Calculated properties

An N atom (in C6H19AlN3; bonded to 2 C and Al; accepting an H bond from O) of reacted Al(NMe2)3 (turned into C6H19AlN3 (with H from the slab, on O)) on α-cristobalite SiO2(101) with 4.9 single silanols per nm² (coverage 0.61 per nm²) was studied in r2SCAN ΔSCF on r2SCAN+rVV10 geometries (remark: not checked against measurements; other products may be lower), where its core-level N 1s binding-energy shift (relative to N bonded to 2 C and Al in gaseous Al(NMe2)3) equals 0.44 eV, its initial-state part of the N 1s shift (relative to N bonded to 2 C and Al in gaseous Al(NMe2)3) equals 1.03 eV and its final-state (screening) part of the N 1s shift (relative to N bonded to 2 C and Al in gaseous Al(NMe2)3) equals -0.59 eV.